Calculated properties

Al2Ru (Fddd), (001) biaxial strain, ε = +1% | PET-OMAD-S (machine-learned potential) | average volume per atom: 14 Å³/atom
rock-salt BaS, (111) biaxial strain, ε = +2.4% | GW (G0W0@HSE06) | calculated electronic band gap: 3.8 eV [measured: unstrained BaS (Fm-3m): band gap 4.0 eV]